Simulation summary

r2SCAN+rVV10 run on bare W(110), dicarbonyl(methylcyclopentadienyl)(nitrosyl)molybdenum adsorbed on a full inhibitor layer of butanethiol (bound by BuSH → C4H9S* + ½ H2; 6.1 per nm²), 1.48 nm² cell (remark: not checked against measurements) finished: non-dissociative adsorption energy (negative if bound) = -0.43 eV
rev-vdW-DF2//r2SCAN+rVV10 run on amorphous HfO2 with 6.7 OH per nm², reaction C6H6O3P* + H* → PhPO3H2 at a full inhibitor layer of phenylphosphonic acid (bound by PhPO3H2 + OH* → PC6H5O3* + H* + H2O; 3.3 per nm²), 1.19 nm² cell (remark: r2SCAN+rVV10 missed its lab check on layers' densities and losses; one patch of a glass that a learned potential made) finished: ΔE_rxn to the separated products = 3.76 eV
transition-state theory on r2SCAN+rVV10 run on TiN(111), with a full layer of O in the places of the next N, and H on one O in three, carrying the product of O-H* + CoCp2 → O-Co(C5H5)* + CpH, H2 adsorbed, 0.93 nm² cell, gas at 10 Pa (remark: not checked against measurements; the precursor's own reaction is doubtful) finished: log10(θ) at adsorption-desorption equilibrium for the intact molecule, 250 °C, reactions ignored = -7.5
rev-vdW-DF2//r2SCAN+rVV10 run on Cl-terminated α-cristobalite SiO2(101) (4.9 Cl/nm²), reaction Mo(PhEt)2 → Mo(PhEt)* + PhEt (Mo(PhEt)2 = bis(ethylbenzene)molybdenum), in-plane cell area 1.63 nm² (remark: not checked against measurements) finished: reaction energy from the separated reactants to the separated products = 2.23 eV
r2SCAN+rVV10 run on clean Ru(0001) surface, tetrakis(dimethylamido)hafnium adsorbed on a full inhibitor layer of octylphosphonic acid (bound by OctPO3H2 → PC8H18O3* + ½ H2; 5.7 per nm²), in-plane cell area 1.57 nm² (remark: not checked against measurements) finished: non-dissociative adsorption energy (negative if bound) = -0.57 eV
r2SCAN+rVV10 run on clean Cu(111) surface, bis(hexafluoroacetylacetonato)copper adsorbed on a full inhibitor layer of aniline (bound by aniline → C6H6N* + ½ H2; 5.4 per nm²), in-plane cell area 1.48 nm² (remark: crowded by its periodic images) finished: nearest-neighbor distance from the molecule's F to inhibitor H = 2.42 angstrom, vertical distance of the precursor's Cu above the undisturbed layer's highest heavy atom = 3.0 angstrom, adsorbate net charge from Bader analysis = -0.26 e